Ir-Ni-Pd compound IrNi3Pd2 (No. 38)
functional: PET-OMat-S (machine-learned potential)
bulk modulus: 199 GPa

Sr6AsP2At3 (No. 12)
functional: PBEsol
bulk modulus: 30 GPa

Ta-Nb-W-Mo compound TaNb5W4Mo2 (No. 107)
functional: MACE-MPA-0 (machine-learned potential)
bulk modulus: 270 GPa

barium oxide (BaO) (No. 216)
functional: BEEF-vdW
bulk modulus: 47 GPa
experiment: BaO (NaCl type, Fm-3m): bulk modulus = 69 GPa

palladium tin antimonide (Pd6SnSb2) (No. 189)
functional: PET-OMat-S (machine-learned potential)
bulk modulus: 129 GPa

V-Mo compound VMo8 (No. 139)
functional: SevenNet-0 (machine-learned potential)
bulk modulus: 245 GPa

Fe-Ga compound Fe7Ga3 (No. 12)
functional: PET-OMat-S (machine-learned potential)
bulk modulus: 120 GPa

Sr-Rh-Zn compound SrRh3Zn2 (No. 191)
functional: HSE06
bulk modulus: 120 GPa

gallium tin telluride (Ga2SnTe) (No. 122)
functional: PET-OMat-S (machine-learned potential)
bulk modulus: 35 GPa

Ba2AuO2Cl (R-3m)
functional: HISS
bulk modulus: 47 GPa

WRhPtNi (I-4m2)
functional: MACE-MPA-0 (machine-learned potential)
bulk modulus: 292 GPa

Ba2SrCaP2O (Immm)
functional: HSE06
bulk modulus: 52 GPa

V-Pd-Ni-Ag compound V6Pd3NiAg2 (No. 12)
functional: PBEsol
bulk modulus: 198 GPa

K2CdGeSe3S (No. 8)
functional: PET-OMat-S (machine-learned potential)
bulk modulus: 20 GPa

Ba-Ca-Pt-Ga compound BaCaPt2Ga2 (No. 164)
functional: PBEsol
bulk modulus: 69 GPa

magnesium phosphide (MgP2) (No. 33)
functional: PBEsol
bulk modulus: 56 GPa

Ti3Ni3GeSi2 (No. 189)
functional: MACE-MPA-0 (machine-learned potential)
bulk modulus: 149 GPa

Ba-Sn compound BaSn3 (No. 139)
functional: r²SCAN
bulk modulus: 38 GPa

cesium rubidium silver telluride (CsRbAg6Te4) (No. 12)
functional: r²SCAN
bulk modulus: 12 GPa

In5P3S3 (Pmm2)
functional: PET-OMat-S (machine-learned potential)
bulk modulus: 35 GPa

Hf4NbC2N3 (I4mm)
functional: PET-OMAD-S (machine-learned potential)
bulk modulus: 255 GPa

cesium lithium silver bromide (Cs2LiAgBr4) (No. 99)
functional: PBEsol
bulk modulus: 17 GPa

CoPdSi4 (R-3m)
functional: MACE-MPA-0 (machine-learned potential)
bulk modulus: 171 GPa

Ba-Ni-Cu compound Ba6NiCu (No. 163)
functional: SevenNet-l3i5 (machine-learned potential)
bulk modulus: 27 GPa

Rb2MoCl4Br2 (I4/mmm)
functional: PET-OMat-S (machine-learned potential)
bulk modulus: 10 GPa

Mg-Rh-Ni compound MgRh2Ni (No. 119)
functional: PBEsol
bulk modulus: 186 GPa

rubidium mercury thallium chloride (RbHgTlCl6) (No. 149)
functional: PBEsol
bulk modulus: 15 GPa

MnFe2Co (P-6m2)
functional: MEAM (force field)
bulk modulus: 177 GPa

InAl2P2As (No. 8)
functional: PET-OMat-S (machine-learned potential)
bulk modulus: 69 GPa

Ba6Zn6Ge3Sn2Si (P-62m)
functional: PET-MAD-S 1.6 (machine-learned potential)
bulk modulus: 45 GPa

NbRu5 (Cmmm)
functional: PET-OMat-S (machine-learned potential)
bulk modulus: 257 GPa

La2TaN3O (No. 71)
functional: MACE-MPA-0 (machine-learned potential)
bulk modulus: 176 GPa